First-principles data

According to r²SCAN, Mn2FeGa [Imm2, orthorhombic] has a ΔH_f of -0.1 eV/atom.